First-principles data

PBEsol run on Ir (Fm3̄m), random distribution of Mg on the Ir sublattice, 2.9 defects per 100 lattice sites finished: typical spacing from one magnesium atom to the closest other magnesium atom = 4.49 Å, typical distance d(Mg–Ir) to the closest Ir atom = 2.70 Å, typical spacing from one iridium atom to the closest other iridium atom = 2.69 Å